Computed values

[r2SCAN] AlNb2Zr in P4/mmm: mean Bader basin volume (Zr) = 15.8 Å³, mean Bader basin volume (Nb) = 20.0 Å³, mean Bader basin volume (Al) = 18.7 Å³
[r²SCAN+rVV10] MnBiRbSe3 in P2_1/m: mean Bader basin volume (Rb) = 28.3 Å³, mean Bader basin volume (Bi) = 23.9 Å³, mean Bader basin volume (Mn) = 14.4 Å³, mean Bader basin volume (Se) = 37.4 Å³
[r²SCAN+U] Ba2Ac2Fe4O11 in Cmmm: mean Bader basin volume (Ba) = 21.6 Å³, mean Bader basin volume (Fe) = 8.2 Å³, mean Bader basin volume (Ac) = 19.8 Å³, mean Bader basin volume (O) = 12.7 Å³
[r2SCAN] Cu3Sn in Pm-3m: mean Bader basin volume (Cu) = 12.8 Å³, mean Bader basin volume (Sn) = 17.7 Å³
[r²SCAN+rVV10] BiEuCa2Na3Sb2 in Amm2: mean Bader basin volume (Na) = 9.9 Å³, mean Bader basin volume (Ca) = 17.2 Å³, mean Bader basin volume (Eu) = 25.2 Å³, mean Bader basin volume (Bi) = 62.2 Å³, mean Bader basin volume (Sb) = 56.8 Å³
[r²SCAN+rVV10] C13H17BrCl2N2OPtS in P-1: mean Bader basin volume (N) = 11.4 Å³, mean Bader basin volume (H) = 6.2 Å³, mean Bader basin volume (Pt) = 21.7 Å³, mean Bader basin volume (C) = 10.2 Å³, mean Bader basin volume (O) = 17.9 Å³, mean Bader basin volume (S) = 10.2 Å³
[r²SCAN+rVV10] Na2AgCuCl4 in Pmn21: mean Bader basin volume (Na) = 9.5 Å³, mean Bader basin volume (Ag) = 21.2 Å³, mean Bader basin volume (Cu) = 15.4 Å³, mean Bader basin volume (Cl) = 28.8 Å³
[r2SCAN] AlNiY in P-62m: mean Bader basin volume (Y) = 15.4 Å³, mean Bader basin volume (Ni) = 23.6 Å³, mean Bader basin volume (Al) = 15.1 Å³
[r2SCAN] Ti4Nb2Ga3C3 in C2/c: mean Bader basin volume (Ti) = 9.6 Å³, mean Bader basin volume (Nb) = 13.9 Å³, mean Bader basin volume (Ga) = 20.9 Å³, mean Bader basin volume (C) = 12.4 Å³
[r2SCAN] InAu6Mn2 in C2/m: mean Bader basin volume (Mn) = 11.4 Å³, mean Bader basin volume (Au) = 20.1 Å³, mean Bader basin volume (In) = 15.3 Å³
[r2SCAN] TiNiAl in Amm2: mean Bader basin volume (Ti) = 11.6 Å³, mean Bader basin volume (Ni) = 19.0 Å³, mean Bader basin volume (Al) = 11.0 Å³
[r²SCAN+rVV10] Na3SbTe3 in P2_13: mean Bader basin volume (Na) = 10.5 Å³, mean Bader basin volume (Sb) = 31.0 Å³, mean Bader basin volume (Te) = 51.3 Å³
[r²SCAN+rVV10] Np2LiNa3Te6 in C2/m: mean Bader basin volume (Na) = 10.1 Å³, mean Bader basin volume (Li) = 4.5 Å³, mean Bader basin volume (Np) = 22.4 Å³, mean Bader basin volume (Te) = 48.7 Å³
[r²SCAN+rVV10] GaBa11Sb9 in Iba2: mean Bader basin volume (Ba) = 30.6 Å³, mean Bader basin volume (Ga) = 23.3 Å³, mean Bader basin volume (Sb) = 50.8 Å³
[r2SCAN] Tl2C2O4 in P21/c: mean Bader basin volume (Tl) = 29.5 Å³, mean Bader basin volume (C) = 4.4 Å³, mean Bader basin volume (O) = 15.2 Å³
[r²SCAN+rVV10] C4H4Br2O2 in Pbca: mean Bader basin volume (C) = 7.6 Å³, mean Bader basin volume (H) = 5.4 Å³, mean Bader basin volume (O) = 16.7 Å³, mean Bader basin volume (Br) = 34.0 Å³
[r2SCAN] Pd12Cu6In in R-3: mean Bader basin volume (Pd) = 15.6 Å³, mean Bader basin volume (Cu) = 11.5 Å³, mean Bader basin volume (In) = 13.8 Å³
[r2SCAN] Mo4K5O14F in C2/c: mean Bader basin volume (K) = 19.5 Å³, mean Bader basin volume (Mo) = 10.0 Å³, mean Bader basin volume (O) = 17.4 Å³, mean Bader basin volume (F) = 14.3 Å³
[r2SCAN] PdAuSb in I4mm: mean Bader basin volume (Pd) = 17.1 Å³, mean Bader basin volume (Au) = 20.0 Å³, mean Bader basin volume (Sb) = 19.1 Å³
[r²SCAN+rVV10] Ba8NSe3S3 in R-3m: mean Bader basin volume (Ba) = 30.7 Å³, mean Bader basin volume (N) = 24.9 Å³, mean Bader basin volume (Se) = 42.9 Å³, mean Bader basin volume (S) = 38.2 Å³
[r2SCAN] InMn5Ti6 in Immm: mean Bader basin volume (Ti) = 11.9 Å³, mean Bader basin volume (Mn) = 18.4 Å³, mean Bader basin volume (In) = 23.8 Å³
[r2SCAN] Ga5Pd2Sc4 in P2/m: mean Bader basin volume (Sc) = 11.5 Å³, mean Bader basin volume (Pd) = 21.7 Å³, mean Bader basin volume (Ga) = 22.0 Å³
[r2SCAN] Ti4CBi2 in Pbam: mean Bader basin volume (Ti) = 12.1 Å³, mean Bader basin volume (C) = 16.0 Å³, mean Bader basin volume (Bi) = 32.7 Å³
[r2SCAN] Rh3Zr2Sc2 in R-3m: mean Bader basin volume (Sc) = 12.4 Å³, mean Bader basin volume (Zr) = 14.3 Å³, mean Bader basin volume (Rh) = 26.9 Å³
[r²SCAN+rVV10] Cs2CdSiSe4 in Fddd: mean Bader basin volume (Cs) = 41.3 Å³, mean Bader basin volume (Cd) = 21.5 Å³, mean Bader basin volume (Si) = 8.4 Å³, mean Bader basin volume (Se) = 40.9 Å³
[r2SCAN] Sn6Mn6Nd in Immm: mean Bader basin volume (Nd) = 20.5 Å³, mean Bader basin volume (Mn) = 14.7 Å³, mean Bader basin volume (Sn) = 25.1 Å³
[r2SCAN] PtAgBa2O6 in I4/m: mean Bader basin volume (Ag) = 14.3 Å³, mean Bader basin volume (Ba) = 22.2 Å³, mean Bader basin volume (Pt) = 11.1 Å³, mean Bader basin volume (O) = 12.5 Å³
[r2SCAN] ilmenite-type lithium metaarsenate: mean Bader basin volume (Li) = 3.1 Å³, mean Bader basin volume (As) = 5.9 Å³, mean Bader basin volume (O) = 12.8 Å³
[r²SCAN+rVV10] PtI2Cl2 in Cmmm: mean Bader basin volume (Pt) = 17.2 Å³, mean Bader basin volume (I) = 33.4 Å³, mean Bader basin volume (Cl) = 27.5 Å³
[r²SCAN+rVV10] UPb2Rb3S6 in C2/m: mean Bader basin volume (Rb) = 28.0 Å³, mean Bader basin volume (Pb) = 25.3 Å³, mean Bader basin volume (U) = 18.7 Å³, mean Bader basin volume (S) = 32.2 Å³
[r2SCAN] Zn5Zr4Ca in P4/mmm: mean Bader basin volume (Ca) = 14.6 Å³, mean Bader basin volume (Zr) = 17.1 Å³, mean Bader basin volume (Zn) = 22.0 Å³
[r2SCAN] TaSbO5 in P21/m: mean Bader basin volume (Ta) = 9.0 Å³, mean Bader basin volume (Sb) = 12.8 Å³, mean Bader basin volume (O) = 17.7 Å³